DFT results

PtLiH (space group P4/mmm, tetragonal) / HSE06 / B0: 110 GPa
HfTiWSn (space group P4mm) / HSE06 / average volume per atom: 18.5 A^3/atom
ordered Mg0.5Cd0.25Zn0.25Se0.75S0.25 (space group Cm, monoclinic) / PBEsol / electron effective mass: 0.15 m0
Al3MoY4 (space group I4/mmm, tetragonal), using the Sc4MoAl3 cell parameters / HISS / average DOS within approximately ±0.2 eV of the Fermi level: 0.315 states/eV per atom
Sc2Co (space group I4/mcm), on the lattice of Nb2Co / r²SCAN / average DOS within approximately ±0.2 eV of the Fermi level: 1.029 states/eV per atom
Al3Ni4Ta2Ge3 (space group I4/mmm, tetragonal) / LDA (remark: doubtful: it includes the strain energy of another functional's geometry) / ΔH_mix relative to TaNi2Al3 (P4/mmm) and TaNi2Ge3 (P4/mmm): -32.05 meV/atom
GaPtNiCa2 (space group Imm2, orthorhombic), 4.5 GPa / MACE-MPA-0 (machine-learned potential) (remark: without LO-TO splitting) / top zone-centre optical mode: 215 cm^-1
platinum digermanide (space group Pnnm, orthorhombic) / vdW-DF3-opt2 / average DOS within approximately ±0.4 eV of the Fermi level: 0.388 states/eV per atom